Simulation summary

compound; symmetry; functional; optical refractive index; Δn; experiment
AsBrCuSc; P-3m1; r²SCAN, of the electrons alone, at long wavelengths; 3.061; 1.077; -
CaLaNSe; R3m; r²SCAN, of the electrons alone, at long wavelengths; 2.571; 0.106; -
As6O24SrZr4; R-3; r²SCAN, of the electrons alone, at long wavelengths; 1.748; 0.002; -
NaCuO; I4/mmm; r²SCAN, of the electrons alone, at long wavelengths; 2.085; 0.217; -
tantalum pentoxide; I-4; r²SCAN, of the electrons alone, at long wavelengths; 2.149; 0.058; Ta2O5 (phase not stated): refractive index = 2.28 (at 400 nm)
Cl5CsLi3Na; Pm; r²SCAN, of the electrons alone, at long wavelengths; 1.555; 0.005; -
Li3N4NaZr2; P-3m1; r²SCAN, of the electrons alone, at long wavelengths; 2.598; 0.409; -
lanthanum niobate; I4_1/a; r²SCAN, of the electrons alone, at long wavelengths; 2.080; 0.049; LaNbO4 (fergusonite, C2/c): refractive index = 2.094 (single crystal, middle principal value)
TlC4N3; P-1; r²SCAN, of the electrons alone, at long wavelengths; 1.743; 0.326; -
cesium metavanadate; Pbcm; r²SCAN, of the electrons alone, at long wavelengths; 1.756; 0.090; -
NaBF4; I41/a; r²SCAN, of the electrons alone, at long wavelengths; 1.351; 0.001; NaBF4 (ferruccite): refractive index = 1.3012 (at 589 nm, orthorhombic)
Na2BeF4; P21/c; r²SCAN, of the electrons alone, at long wavelengths; 1.352; 0.003; -
AlNa3P2; Ibam; r²SCAN, of the electrons alone, at long wavelengths; 2.385; 0.201; -
elpasolite Cs2F6InNa; -; r²SCAN, of the electrons alone, at long wavelengths; 1.510; 0.000; -
AgBr2K; P4/mmm; r²SCAN, of the electrons alone; 1.922; 0.011; -
Na2O11Ti5; C2/m; PBEsol, of the electrons alone, at long wavelengths; 2.308; 0.258; -